First-principles data

third transition state in the aqueous cleavage of the Si-Si bond of SiF3-Si(SiH3)(GeH3)2 (a cluster model of SiGe) by HF, 3 further explicit waters, etchant at 1 mol/L, associative path; at this point: Si-O forms and H transfer; ωB97M-V/SMD//B3LYP-D4; IAO partial charge of the central Si: 2.17 e; partial charge on the leaving silicon from intrinsic atomic orbital analysis: -0.35 e; Si-O WBO (bond being formed): 0.11